Calculated properties

formula  case  theory  remark  r$_{min}$(C–Ru) measured from the solute [angstrom]  r$_{min}$(C–Al) measured from the solute [angstrom]  QTAIM charge of the C solute [e]  site volume of the C solute from Voronoi tessellation [Å^3]
interstitial carbon at the Σ3 (112)[1$\bar{1}$0] symmetric tilt GB in RuAl (CsCl structure type)  energetically preferred site, 0.87 nm² of boundary area per solute atom  DFT (r2SCAN)  the host has moments that may be an artifact  1.95  2.02  -1.52  8.1